{"compound": "(2×2)-O/Ru(0001) (0.25 ML, hcp hollow)", "system": "surface Ru atom (bonded to O and 9 Ru, and to 2 C of the adsorbate; 0.9 Å below the adsorbate-free surface's top heavy atom; one of 2 alike) beside the adsorbed product of the step Ru(EtCp)2 → Ru(EtCp)* + EtCp*, coverage 0.99 per nm²", "method": "r2SCAN on r2SCAN+rVV10 geometries", "remark": "the product may have lower forms", "ground-state Bader charge of Ru [e]": 0.29, "atoms-in-molecules (AIM) charge on Ru with the core vacancy present and its charge counted [e]": -0.03}